First-principles data

Boltzmann equation in the hybrid HSE06 gives Cd2 Mg1 Te3 (space group Imm2) (temperature: 300) a directionally averaged HSE06 κ<sub>L</sub> at 300 K of 5.39 W/m-K, a lowest directional lattice thermal conductivity at 300 K from the Boltzmann transport equation with HSE06 of 5.00 W/m-K, a max-to-min anisotropy ratio of the phonon thermal conductivity at 300 K from HSE06 BTE calculations of 1.15, an average phonon linewidth-to-frequency ratio at 300 K from the Boltzmann transport equation with HSE06 of 1.42 % and a proportion of lattice thermal conductivity due to interband phonon tunnelling at 300 K (Boltzmann transport, HSE06) of 1.15 %.

DFT-r2SCAN predicts that Sr3Ga3TaSi2O14 (space group P321) has a modulus of rigidity (G) of 51 GPa and a Young modulus of 131 GPa.